Simulation summary

Crystal  Symmetry  Theory  Remark  Mean distance from the Hf site to its first shell of neighbours [Å]
Hf3SnC4  Pm  r2SCAN meta-GGA  -  2.202
Hf2N2O  C2/m  r2SCAN meta-GGA  -  2.225
Hf5Rh  C2/m  r2SCAN meta-GGA  -  3.191
Hf3Si4C2Ge5  R3m  r2SCAN meta-GGA  doubtful: the result may have an error that comes from the set-up or the analysis  2.455